MACE-MPA-0 (machine-learned potential) run on Ta3CN2 (space group R32) finished: formation energy per atom = -0.78 eV/atom